Computed values

gaseous HfF4(PMe3)⁺, doublet, cation of: tetrafluoro(trimethylphosphine)hafnium by ωB97X-D3(BJ) => max. bond angle F-Hf-P 180 °